Simulation summary

[r2SCAN] CaHSCl (P63mc), on the lattice of SrHSCl: mean nearest-neighbour distance = 2.127 Å, average Ca-site bond length (6 nearest neighbors) = 2.914 Å
[r2SCAN] BaMnGe (barium manganese germanide) (P4/nmm), -1% isotropic strain within the (100) plane: mean nearest-neighbour distance = 2.868 Å, smallest first-neighbour distance of barium = 3.423 Å, maximum distance from Ba to its first-shell neighbors = 3.650 Å, relative change in the (100) interplanar spacing = 0.023 %